Computed values

amorphous Si85Al15 oxynitride with 20% N by r²SCAN with HSE06's shift (remark: a learned potential made the glass) → theoretical Eg (Tauc) 5.63 eV, refractive index at 633 nm 1.622
amorphous SiO₂–K₂O–GeO₂–P₂O₅ (70.7 mol% SiO₂, 18.3 mol% K₂O, 7.3 mol% GeO₂, 3.7 mol% P₂O₅) by r2SCAN meta-GGA (remark: a learned potential made the glass) → static dielectric constant ε0 5.34